Simulation summary

NbTiSi2 (Amm2, no. 38) was studied in DFT-r2SCAN, where its mass density equals 5.442 g/cc, its nearest-neighbor distance averaged over all atoms equals 2.480 angstrom, its a equals 3.664 angstrom, its lattice parameter b equals 3.490 angstrom, its length of lattice vector c equals 9.400 angstrom and its avg. NN distance at the Nb site (7 neighbors) equals 2.641 angstrom.